Calculations on the band of the bend of OH bonded to Si (mixed with the Si-O stretch of OH bonded to Si; motion of the slab's own bonds; the lower in wavenumber of 2 such; one mode per cell) at the reacting site before the step O-SiHCl2* + H2O → O-SiHCl(OH)* + HCl (earlier: SiHCl3 binds at O-H and loses Cl as HCl) on amorphous SiO₂ with a surface OH density of 4.1 nm⁻² (simulation cell of 1.5 nm²) with GGA-PBEsol (remark: not checked against measurements; one small patch, and a learned potential made the glass; rough, from few k-points) yield an in-plane IR intensity per cell (x + y) of 39 km/mol.
With rev-vdW-DF2, we obtain for the band of the scissor of SiH2 bonded to Ge and Si (mixed with the scissor of SiH2 bonded to Si; one mode per cell) at the reacting site after the step Si2H6(g) → Si2H5* + H* (at the two atoms of one dimer (bare Si and bare Ge)) on clean Si(001)-2×1 (2.4 nm² cell) (remark: not checked against measurements; the product may have lower forms) an infrared band strength per cell for out-of-plane polarisation of 45 km/mol.